First-principles data

compound  space group  system  theory  ionization potential [eV]
AuBa2P  -  (110) thin film, approximately 8 Å thick, indexed in the ordered unit cell, with Sb on the outermost P sites  DFT-HSE06  3.17
AuGaMg2Se4(100) surface  #121  t_film = 14.8 Å  SG4  5.82